Calculated properties

amorphous InGaZnO4 of low density (5.24 g/cm³), O atom (bonded to 2 In, 1 Ga and 1 Zn at 1.93 to 2.33 Å), defect-free, quenched sample 7 | LAK on r²SCAN geometries (remark: such values missed their lab check; a learned potential made the glass; the sign means little, as η is near 1) | ¹⁷O C_Q -2.17 MHz